1. the reaction CH2C(N)CH2O* → CH2C(N)CHO* + H* on Cu(111): RPBE//rev-vdW-DF2 intrinsic activation energy of the surface step, from the adsorbed reactant 0.98 eV
2. a-InGaO (In:Ga = 1:5), Ga atom (neighbours O at 1.93, 1.97, 1.98 and 2.00 Å; H at 1.62 Å; nearest metal Ga at 2.99 Å; 1.62 Å from the defect) at an O vacancy holding one H (charge -1; as H on metal; the missing O was bonded to 3 Ga; nearest metals Ga at 1.6 Å, In at 1.8 Å, Ga at 2.1 Å, Ga at 3.1 Å and Ga at 3.4 Å): r2SCAN ΔSCF (remark: not checked against measurements; a learned potential made the glass; metals trap two of the electrons, and in HSE06 such forms are almost never as stable as charge +1; without the cell's charged background, about 0.2 eV higher per unit of positive charge) Ga 2p core-level shift (CLS) from the mean Ga binding energy in the pristine film 0.11 eV
3. an adlayer of SiH3 on Si/Ti-terminated Ti5Si3(0001), 1.44 nm² cell: optB88-vdW//rev-vdW-DF2 (remark: not checked against measurements; its magnetic state may differ from rev-vdW-DF2's) adsorbate formation energy averaged over the layer, 4.2 nm⁻², with chemical potentials set by SiH4(g) and H2(g) -1.22 eV, adsorbate formation energy averaged over the layer, 5.6 nm⁻², with chemical potentials set by SiH4(g) and H2(g) -0.98 eV
4. a free-standing (111) film of 5 cation layers cut from non-polar orthorhombic (Pbcn) HfO2, indexed on a 4.9 × 5.7 × 5.2 Å cell, in-plane lattice relaxed, with areas as cut, bare: LDA on r2SCAN+rVV10 geometries (remark: not checked against measurements; the film left that phase as it relaxed, and what it became depends on the search) slab energy in excess of the bulk crystal divided by the total area of both surfaces 0.943 J/m2, excess energy over the monoclinic bulk crystal (space group P21/c) 467.9 meV per cation, absolute value of the vacuum-level discontinuity across the film 0.01 eV
5. lone iridium adatom at a B step on Ir(111) whose edge has magnesium in every second site: DFT-PBEsol (remark: the same calculation in r2SCAN+rVV10 missed its lab check on barriers; the adatom is metastable, as it's lower once it enters or rearranges the surface; the added element's arrangement is assumed) diffusion barrier for hops on the terrace above the step 0.450 eV, step-edge diffusion barrier (hopping along the step's foot) 0.738 eV, activation energy for hopping down over the step edge, starting at the upper edge 1.335 eV, ΔE_ES for the hopping mechanism, E_TS(descent) − E_TS(terrace) 0.504 eV, push-out barrier for step descent, from the upper edge 0.472 eV, Ehrlich–Schwoebel barrier for exchange (step-descent saddle energy minus terrace saddle energy) -0.359 eV
6. rhombohedral germanium telluride, Al_Ge center, in the growth that favours it most, with chemical potentials relative to the elements of -1.22 eV for Al and 0 eV for Ge: r2SCAN+rVV10 with HSE06 band edges (remark: not checked against measurements) defect formation energy of the +1 charge state for E_F at the valence band edge 0.85 eV, defect formation energy of the 0 charge state for E_F at the valence band edge 1.06 eV, defect formation energy of the -1 charge state for E_F at the valence band edge 1.47 eV, formation energy with the Fermi level at midgap 1.06 eV
7. isolated neutral Be–Fe atom pair, lowest electronic state found, head-on collision, by centre-of-mass energy: scalar-relativistic LDA (remark: not checked against measurements) r_min(E = 1 eV) 1.346 Å, r_min(E = 3 eV) 1.246 Å, r_min(E = 10 eV) 1.059 Å, r_min(E = 30 eV) 0.857 Å, r_min(E = 100 eV) 0.648 Å, r_min(E = 300 eV) 0.459 Å
8. a-SiO2-coated a-InGaZnO4 (model structure 2), O atom (bonded to 1 Si at 1.61 Å and 2 In at 2.17 to 2.22 Å; 0.5 Å into the amorphous InGaZnO4 from the interface) in a stack: PBEsol ΔSCF on HSE06 geometries (remark: atoms' shifts narrowly missed their lab check; one small model of the interface) O 1s chemical shift from the average binding energy in the bulk-like region of the amorphous InGaZnO4 0.76 eV, ΔE_B(O 1s, initial state) relative to the amorphous InGaZnO4 interior mean -0.02 eV, final-state (relaxation) component of the O 1s chemical shift referenced to the mean peak position inside the amorphous InGaZnO4 0.78 eV